Calculated properties

formula	system	method	remark	vacuum level shift relative to the unmodified surface, referenced to the electrostatic potential deep in the slab [eV]
Ge(111), with one H on each top Ge atom, after adsorbing 9.6 H per nm²	1.25 nm² cell	RPBE//r2SCAN+rVV10	a rebuilt layer, which a real surface needn't reach; r2SCAN+rVV10 missed its lab check on level shifts	0.03
α-quartz SiO2(10-10) with 7.6 vicinal silanols per nm², after adsorbing 4.6 HF per nm²	1.31 nm² cell	r2SCAN+rVV10	-	0.23
initially bare GaN(10-10), after replacing 2 N by 3 O at 4.1 places per nm²	0.99 nm² cell	RPBE//r2SCAN+rVV10	-	1.21
restructured amorphous Al2O3 bearing OH groups, of which 1.8 per nm² have been replaced with bromine	1.11 nm² slab cell	RPBE//r2SCAN+rVV10	a rebuilt layer, which a real surface needn't reach; one patch of a glass that a learned potential made	1.41